Calculated properties

- diffusion of the Ti vacancy along the coincidence interface of C54 TiSi2(001) with two sheets of graphene, matched at 1:4 surface cells, rotated by 0.1°, graphene strained by -2.8% and -3.4%, with a the shortest axis and c the longest: r2SCAN+rVV10 (remark: the same calculation in r2SCAN missed its lab check; an idealized interface; may depend on the cell's width) ΔE_seg (reference: same defect in bulk TiSi₂, negative = segregation favored) -2.39 eV
- clean wurtzite ZnO(101̄0) slab, ordered monolayer of the thiol C11H22S (R-SH → RS* + H*, R = undec-10-enyl, H* on a surface anion), packing density 2.98 molecules/nm², 1 per supercell: rev-vdW-DF2 (remark: not checked against measurements) reaction energy per molecule relative to the uncoated surface and gas-phase molecules (negative = favorable) -2.69 eV, monolayer formation energy per unit area from the uncoated surface and the gas (negative if favourable) -8.0 eV/nm²
- Cu substitution for Si at the Si-terminated NiSi₂(111) ∥ Ti-terminated TiN(111) CSL interface, solute on the most compressed Si site, one per 0.88 nm², 7:12 cell match, 10.9° rotation, TiN strain -2.8% and -2.8%: r2SCAN (remark: not checked against measurements; an idealized interface, with no sites tried inside the TiN) ΔE_seg from a substitutional site in bulk NiSi₂ (negative = attractive) 0.57 eV
- amorphous In-Zn-O with In:Zn = 1:2, O atom (neighbours Zn at 2.01 Å (which has 4 O), Zn at 2.04 Å (5 O), Zn at 2.09 Å (4 O), In at 2.21 Å (5 O)), sample 4, generated by quenching, no defect introduced, smeared by 1 eV, energy axis anchored to the peak position measured for ZnO: r2SCAN with half a core hole (remark: such values missed their lab check; a learned potential made the glass) rising-edge energy at 0.25 Mb in the O K-edge absorption spectrum 531.45 eV, E_centroid (O K-edge XAS, 528–548 eV) 538.32 eV, O K-edge XANES peak energy (peak 1 of 2) 534.1 eV, O K-edge XAS peak position (peak 2 of 2) 537.7 eV
- gas-phase dipolar dissociation AsH₂(NiPr₂) + e⁻ → AsH₂⁻ + NiPr₂⁺ (rearranged) + e⁻: PBE0-D3(BJ)//ωB97X-D3(BJ) (remark: not checked against measurements) thermodynamic threshold energy at 0 K 5.56 eV
- α-cristobalite SiO2(101) with 4.9 F per nm², then modified (O replaced by 2 F: 3.7 per nm²), recoil ejection of SiF3 from the surface, entire SiF₃ fragment knocked perpendicularly away from the surface, initially held by 1 Si–O bond with its Si atom 1.02 Å lower than the highest atom, lateral cell area 1.63 nm², 0 K: HSE06 on r2SCAN geometries (remark: not checked against measurements) energy to remove a neutral SiF₃ fragment to infinity without any relaxation 6.21 eV
- one Re adatom on free-standing monolayer h-BN with a Stone-Wales defect, deposited from above, final relaxed position: r2SCAN+rVV10 q_Bader(Re) 0.10 e, Hirshfeld moment on Re 0.84 μ_B, total spin moment M_tot 1 μ_B, shortest Re–N distance d_min 1.99 Å, shortest Re–B distance d_min 1.99 Å
- amorphous Ga-Zn-O with Ga:Zn = 1:2, O atom (bonded to 1 Ga and 2 Zn; 3.05 Å from the defect) at an O vacancy holding one H (charge +1; as H on metal; the missing O was bonded to 1 Ga and 2 Zn; nearest metals Ga at 1.8 Å, Zn at 1.9 Å, Zn at 2.6 Å, Zn at 3.4 Å and Ga at 3.4 Å): r2SCAN (remark: such values missed their lab check; a learned potential made the glass) ¹⁷O quadrupole coupling constant (C_Q) -4.08 MHz, asymmetry η_Q of the quadrupole coupling tensor 0.86
- monoclinic ZrO2 (space group P21/c), Ga on Zr's site next to La on Zr's site, charge -1, spin 1/2, about C1 symmetry, nucleus: O with 1 O at 2.12 Å and 3 Zr at 2.14 to 2.18 Å, with the most spin: r2SCAN on HSE06 geometries (remark: this charge is never the stable one) quadrupolar coupling constant χ of oxygen-17 -6.71 MHz, Voronoi spin population of the atom 0.484 electrons
- interstitial O near the SiO₂/Si₀.₇₅Ge₀.₂₅(001) interface, with the Si₀.₇₅Ge₀.₂₅ strained to Si, in a-SiO₂, 3.7 Å from interface 2, nearest neighbours 1 O + 1 Si (q = 0) and 2 Si (q = -2): r2SCAN (remark: one site in one model; shallow levels aren't counted; the defect moves or rebonds away from this site; its depth differs with its charge) thermodynamically stable charge state for E_F at the Si₀.₇₅Ge₀.₂₅ valence band maximum -1 e, thermodynamically stable charge state at E_F = E_CBM in Si₀.₇₅Ge₀.₂₅ -2 e
- V_O defect in amorphous In-Ga-Zn oxide, In/Ga/Zn = 3/1/1, 168-atom model no. 7: r2SCAN (remark: a learned potential made the glass; not checked against measurements; corrected for the glass's own relaxation) activation energy for long-range migration out of the deepest trap site, charge +2 1.18 eV
- Al(C₂H₅)Cl₂ on η2-CuAl(001) with mixed Al/Cu termination (cell axes ordered b < c < a): detailed balance with unit sticking on rev-vdW-DF2 (remark: this method missed its lab check on binding energies) desorption rate constant at 200 °C, log10(k/s⁻¹) -4.3, desorption rate constant at 300 °C, log10(k/s⁻¹) -0.5, desorption rate constant at 400 °C, log10(k/s⁻¹) 2.1
- Zn-site-doped ZnO (P63mc, [Ce]/([Ce]+[Zn]) = 2.78%, N_Ce = 1.2×10²¹ cm⁻³), neutral dopant superlattice, lattice fixed at the undoped r2SCAN value, C_s site, without SOC: r2SCAN (remark: the same calculation in HSE06 missed its lab check; another form is close in energy, and other methods may prefer it) Moss–Burstein shift from rigid-band filling of the pure host to the same electron concentration 1.353 eV, Drude effective mass of the dopant-free host with as many conduction electrons, modelled with rigid bands 0.470 m₀, unscreened Drude plasma frequency of the pure host with equivalent rigid-band electron doping 1.86 eV
- gaseous RhCp(N2), name: (cyclopentadienyl)(dinitrogen)rhodium: CCSD(T)//ωB97X-D3(BJ) (remark: not checked against measurements; a ground state's spin is unsure) vertical ionization potential 6.66 eV, adiabatic ionization energy 6.41 eV, EA_vert 0.96 eV, adiabatic electron affinity 1.28 eV
- amorphous Ga-Zn-O with Ga:Zn = 2:1, O atom (bonded to 2 Ga and 2 Zn; 3.08 Å from the defect) at an O vacancy with one H 3.6 Å away (charge -1; as H on metal; the missing O was bonded to 2 Ga and 1 Zn; the metals nearest to the vacant site are Ga at 1.5 Å, Ga at 1.6 Å, Zn at 2.1 Å, Ga at 3.2 Å and Ga at 3.2 Å): r2SCAN (remark: not checked against measurements; a learned potential made the glass; metals trap two of the electrons; includes a lasting rearrangement of the glass; without the cell's charged background, about 0.2 eV higher per unit of positive charge; with the core hole its sign may differ) O 1s binding energy shift in the initial-state approximation, relative to the O mean in the pristine film 0.76 eV, initial-state O 1s core-level binding energy shift relative to the same atom in the defect-free structure -0.26 eV
- CH₃OH on the dmpd-covered Ru(101̄5) surface (1.2 dmpd nm⁻²), 1.69 nm² cell, dmpd: 2,4-dimethylpentadienyl: optB88-vdW//rev-vdW-DF2 (remark: the same calculation in rev-vdW-DF2 missed its lab check on clean surfaces; the clean surface's cell may differ in width) change in adsorption energy relative to the clean surface (positive = weaker binding) 0.05 eV
- extra Co atom in low-density amorphous SiO₂, q = 0, ensemble mean over amorphous models, lowest-energy site in each: PBEsol on r2SCAN geometries (remark: not checked against measurements; the glass is a bond-switching model) dissolution energy relative to bulk Co 3.75 eV, dissolution energy with respect to a free Co atom -2.07 eV
- Si₂H₆* dissociation to SiH₃SiH₂* + H* on the (101̄2) face of Si-terminated NbSi₂ carrying 7.8 CH₃ per nm², A = 1.53 nm²: harmonic transition-state theory on r2SCAN+rVV10//rev-vdW-DF2 (remark: the same calculation in rev-vdW-DF2 missed its lab check on clean surfaces' barriers; the surface itself rearranges; the layer rearranges into a higher form than its reference, and a lower one may exist; may include a further rebuilding of the surface; any barrier to entering the layer is left out; only an estimate, as no saddle converged) log10 of the reactive sticking probability at 300 °C, assuming no blocking by the layer -2.8
- cubic ordered Ga₀.₇₅Al₀.₂₅P (space group P4̄3m, cubic), substitutional niobium impurity at the aluminum site (NbAl), ordered alloy: DD-RSH-CAM ZPL position for electron capture by a center of charge +1 1.66 eV, E_rel (e⁻ capture at q = +1) 0.14 eV, mean phonon energy E_ph for capture of an electron by the +1 charge state 39 meV, lower-bound estimate of the Huang–Rhys parameter S for electron trapping in charge state +1 3.6, classical barrier for nonradiative electron capture in the +1 charge state 4.15 eV, peak emission energy E_em for electron capture at charge +1 (if radiative) 1.52 eV
- rhombohedral indium gallium zinc oxide (space group R3m, rhombohedral), ordered model, O site coordinated by 1 Zn and 3 In: PBEsol on-site spring constant k_min of oxygen in the most compliant direction 9.3 eV/Å², on-site force constant of O along the intermediate principal axis 9.3 eV/Å², maximum principal value of the onsite force-constant tensor Φ_ii of the oxygen atom 15.6 eV/Å²
- β-Si3N4(0001) with 6.0 NH2 and 6.0 NH per nm², etch step (*N)2(*NH)SiF + HCl(g) → (*N)(*NH)SiClF + *NH (HCl breaking the Si-N back bond (to *N)), 1.50 nm² cell: RPBE//r2SCAN+rVV10 (remark: not checked against measurements; a proton is already shared or passed in the adsorbed state) adsorption energy before reaction (negative if bound) -0.52 eV
- hydroxylated anatase TiO₂(001) at a terminal OH coverage of 4.7 nm⁻², N atom (bonded to H, N and C) of intact adsorbed benzotriazole, at a coverage of 0.78/nm²: r2SCAN on r2SCAN+rVV10 geometries (remark: the real surface's full reconstruction is left out) ground-state QTAIM charge of N -0.88 e, q_Bader(N) with the core hole (hole charge included) -0.97 e, number of electrons gained by the adsorbate on core-hole formation from Bader analysis, which overestimates the charge transfer 0.13
- amorphous mixed oxide of indium, gallium and zinc in the atomic proportions 2:1:2, O atom (bonded to 3 In; 2.54 Å from the defect) at an O vacancy (charge 0; the missing O was bonded to 3 In and 1 Zn; nearest metals In at 1.7 Å, Zn at 1.8 Å, In at 2.1 Å, In at 2.6 Å and Zn at 3.5 Å): r2SCAN (remark: such values missed their lab check; a learned potential made the glass) ¹⁷O quadrupole coupling constant (C_Q) 4.33 MHz, asymmetry η_Q of the quadrupole coupling tensor 0.17
- reaction IrCp(CO)2* → Ir(CO)2* + (Cp)* on Ir(111) precovered with 5.6 CO per nm², A = 1.61 nm²: harmonic transition-state theory on r2SCAN+rVV10//rev-vdW-DF2 (remark: the same calculation in rev-vdW-DF2 missed its lab check on clean surfaces' barriers; an adsorbate's ring lies on the surface, and has nearly left its metal; may be too fast, as any rise to the separated fragments isn't counted) 200 °C forward rate constant, log10(k/s⁻¹) 7.7, 300 °C forward rate constant, log10(k/s⁻¹) 8.6, 400 °C forward rate constant, log10(k/s⁻¹) 9.3